Calculated properties

When a (001) slab of NiRh4 [Immm] (6.6 Å film) is calculated with DFT-HSE06, the computed band gap is 0.0 eV. We ran DFT-HSE06 on the (100) surface of Sc5In2Al [I4/mmm] (4.5 Å film) and found that its computed band gap is 0.0 eV.